AgAlS₂ (P3m1, #156), shear strain of +1.5% between the [1-100] and [0001] directions; TASK (remark: doubtful); reciprocal of the direction-averaged inverse hole effective mass: 0.760 m_e
CuZnAlSe3 (Cm); PBEsol (remark: doubtful); reciprocal of the direction-averaged inverse hole effective mass: 0.258 m_e
CsYHgSe3 (Cmcm), +0.75% uniaxial strain along [010]; vdW-DF-C09; reciprocal of the direction-averaged inverse hole effective mass: 0.439 m_e
BeCuGaSe₃ (Cc, #9); PBEsol (remark: doubtful: it relaxed to a cell whose proportions differ from the given one's by over 8%); reciprocal of the direction-averaged inverse hole effective mass: 0.317 m_e; E_rel (reference: Cm ordering, 71% unlike pairs): -1.128 meV atom⁻¹
hemusite (Cu₆SnMoS₈), under an applied pressure of 2 GPa; r2SCAN; reciprocal of the direction-averaged inverse hole effective mass: 0.511 m_e
Y₂C₃N₆ (C2/m, #12), under biaxial strain of +2.4% in the (001) plane; SCAN (remark: doubtful); reciprocal of the direction-averaged inverse hole effective mass: 1.578 m_e
Cd₂MgSe₂Te (P3m1, #156); r2SCAN; reciprocal of the direction-averaged inverse hole effective mass: 0.366 m_e; median optical excitation energy: 5.378 eV
MgVSbO₆ (Cm, #8); MVS (remark: doubtful); reciprocal of the direction-averaged inverse hole effective mass: 6.341 m_e
SrCuSCl (P4/nmm); PBEsol; reciprocal of the direction-averaged inverse hole effective mass: 1.174 m_e
H₄MnO₂Cl₂ (C2/m, #12), uniaxial strain ε = +3% along [001]; PBEsol (remark: not the ground state; doubtful); reciprocal of the direction-averaged inverse hole effective mass: 1.833 m_e
GaAl₅P₄As₂ (Cm, #8); r²SCAN+rVV10; reciprocal of the direction-averaged inverse hole effective mass: 0.379 m_e
Ga6AlInAs7Sb (Cm); PBEsol (remark: doubtful: the gap is so narrow that the bands may be inverted); reciprocal of the direction-averaged inverse hole effective mass: 0.064 m_e
YGaO3 (Imma); r2SCAN (remark: doubtful); reciprocal of the direction-averaged inverse hole effective mass: 1.029 m_e
YAlGaN₃ (Imm2, #44); PBEsol; reciprocal of the direction-averaged inverse hole effective mass: 0.440 m_e
SnCl₃Br (Pmn2₁, #31), under an applied pressure of 1 GPa; TASK; reciprocal of the direction-averaged inverse hole effective mass: 2.156 m_e
KSbF₄ (C2, #5); mTASK (remark: doubtful); reciprocal of the direction-averaged inverse hole effective mass: 4.705 m_e
C₂BrNO (P-1, #2), lattice parameters set to C₂ClNO values; r²SCAN+D3(BJ) (remark: doubtful); reciprocal of the direction-averaged inverse hole effective mass: 2.982 m_e
Cs3TaSeTe3 (R3m); r2SCAN; reciprocal of the direction-averaged inverse hole effective mass: 1.192 m_e; elastic stiffness c11: 14.42 GPa; elastic stiffness c12: 8.53 GPa; elastic stiffness c13: 8.16 GPa; elastic stiffness c33: 21.11 GPa
BaLa₂MgS₅ (I4/mcm, #140), uniaxial strain ε = +1% along [110]; PBEsol; reciprocal of the direction-averaged inverse hole effective mass: 0.688 m_e; strain energy E_s: 0.613 meV atom⁻¹; σ_uniaxial (tensile > 0): 0.858 GPa
C₁₇H₁₀N₅O₈Se₄ (P-1, #2); PBEsol+D3(BJ); reciprocal of the direction-averaged inverse hole effective mass: 2.359 m_e
MgCd₃STe₃ (R3m, #160); rMGGAC; reciprocal of the direction-averaged inverse hole effective mass: 0.372 m_e
LiNO3 (R-3c), +1.5% uniaxial strain along [1-100], other dimensions held; SCAN (remark: doubtful); reciprocal of the direction-averaged inverse hole effective mass: 3.669 m_e
α-B₂O₃, under uniaxial strain of +3% in the [0001] direction, other dimensions fixed; PBEsol (remark: doubtful); reciprocal of the direction-averaged inverse hole effective mass: 3.522 m_e
Rb₂CdGeSe₄ (I-4, #82), lattice parameters set to K₂CdGeSe₄ values; LDA; reciprocal of the direction-averaged inverse hole effective mass: 0.512 m_e
Ba3SnO5 (P-43m), on the lattice of Ba3GeO5; PBEsol (remark: doubtful); reciprocal of the direction-averaged inverse hole effective mass: 0.959 m_e
Ba₂CrNbO₆ (Fm-3m, #225), uniaxial strain ε = -0.8% along [111]; r²SCAN+rVV10 (remark: not the ground state; doubtful); reciprocal of the direction-averaged inverse hole effective mass: 2.878 m_e
CsHgScF₆ (P312, #149); r2SCAN (remark: doubtful: two programs disagree under PBEsol); reciprocal of the direction-averaged inverse hole effective mass: 6.333 m_e
CsGeTaS₅ (P-1, #2), under biaxial strain of +2.4% in the (001) plane; r2SCAN (remark: doubtful); reciprocal of the direction-averaged inverse hole effective mass: 2.871 m_e
AgAlGeO₄ (I-4, #82), under biaxial strain of -1.2% in the (001) plane; SCAN; reciprocal of the direction-averaged inverse hole effective mass: 3.424 m_e
C₂H₆Cl₅SeTa (Cmc2₁, #36); r²SCAN+D3(BJ); reciprocal of the direction-averaged inverse hole effective mass: 4.209 m_e
C₆H₁₂N₂S₄ (P-1, #2), under an applied pressure of 1 GPa; rVV10; reciprocal of the direction-averaged inverse hole effective mass: 1.758 m_e
MgNbFeAl (F-43m, #216); PBEsol (remark: doubtful); reciprocal of the direction-averaged inverse hole effective mass: 0.899 m_e